Calculated properties

## trigonal NbW3Se5Te3 in #156, neutral Li(i) defect, 36-atom cell
r2SCAN results
average DOS within approximately ±0.4 eV of the Fermi level: 0.307 states/eV per atom

## monoclinic Y6AsSe5 in #12
r2SCAN results
lattice parameter a: 7.073 Å
cell parameter along the b axis: 12.24 Å
c: 7.076 Å
crystal density: 5.767 g cm⁻³
average nearest-neighbor distance: 2.842 Å
angle between the a and c axes of the conventional cell: 109.4 °

## monoclinic Ca2YAu2AgIn3 in #8, Hf(Ca) defect, 1 in 6
r²SCAN+SOC results
remark: doubtful: it includes the strain energy of another functional's geometry
ΔE_sub: 0.9 eV

## orthorhombic Ag2CdGeSe2Te2 in #42, (1 1 0) face, 6.1 Å film
HISS+SOC results
ionisation energy: 6.0 eV

## cubic ZrNiBi in #216, (1 1 0) face, 8.8 Å film
r²SCAN+rVV10 results
surface energy σ: 1.1 J/m2

## monoclinic CdGa4Bi4S in #8, neutral V(Bi) defect (site 3 of 4), 30-atom cell
r2SCAN results
remark: doubtful
total magnetization of the cell: 0.333 Bohr magnetons
largest on-site spin moment: 0.029 Bohr magnetons

## A15 Mo3Ge, Rh(Mo) defect, 1 in 24
r²SCAN-L results
remark: doubtful: it includes the strain energy of another functional's geometry
ΔE_sub: 0.7 eV

## Hf2NiP in P-1, Se substituting for P, 1 in 8
HSE06 results
remark: doubtful: it includes the strain energy of another functional's geometry
ΔE_sub: 0.9 eV

## tetragonal ditungsten boride in #140
HSEsol results
average DOS within approximately ±0.4 eV of the Fermi level: 0.411 states/eV per atom

## triclinic Pt4Cu2Al9 in #2, neutral V(Al) defect (next to 6 Al and 5 Pt), 30-atom cell, from the pure elements
MACE-MPA-0 (machine-learned potential) results
formation energy: 2.1 eV

## LiCrBr4 in P2/m, sheet, 1 layer
r²SCAN+rVV10 results
ionisation energy: 6.7 eV

## trigonal Tl2CrF6 in #164
PBEsol results
lowest Γ-point phonon frequency excluding acoustic modes (imaginary reported as negative): 34.89 cm^-1